Computed values

niccolite (NiAs), ε_biax = +1.5% in the (0001) plane; LDA; lowest Γ-point phonon frequency excluding acoustic modes (imaginary reported as negative): 103.4 1/cm
Te₂O₂SeS (Pm, No. 6), ε_biax = +2% in the (001) plane; CAM-B3LYP; computed electronic band gap: 4.73 eV
Zr₄Ta₂SiC₄ (C2/m, No. 12), at 2 GPa; v2-sregTM; electronic density of states near the Fermi level (within about 0.4 eV): 0.328 states/eV per atom
TaRu₈ (I4/mmm, No. 139), +1% [001] uniaxial strain, lateral dimensions fixed; PBEsol; electronic density of states near the Fermi level (within about 0.2 eV): 1.127 states/eV per atom; E_strain: 1.916 meV per atom; applied uniaxial stress (σ > 0 for tension): 4.636 GPa
MgGaF₅ (C2/c, No. 15), ε_biax = -1.2% in the (100) plane; r2SCAN; hole effective mass (harmonic mean over directions): 3.498 m₀; E_strain: 3.348 meV per atom; mean in-plane stress (negative in compression): -3.080 GPa
LuScCu₂O₂Se₂ (P4mm, No. 99); PBEsol; computed electronic band gap: 1.23 eV
Co₅Si (Cmmm, No. 65); PBEsol; average volume per atom: 10.3 Å^3/atom
BaCa₃Au₆Cu₂ (R3m, No. 160); r2SCAN; D_calc: 10.27 g/cm³; mean nearest-neighbour (NN) spacing: 2.834 Å; a: 5.839 Å; c-axis lattice parameter: 25.74 Å; ⟨d_NN⟩ (Au site, 12-fold coordination): 3.068 Å